ordered TiGe0.75Si1.25 (C2, No. 5), Sb-for-Si substitution (next to 3 Ge, 2 Si and 5 Ti), with 6.67% antimony | r2SCAN | density of states within about 0.4 eV of the Fermi level 0.326 states/eV per atom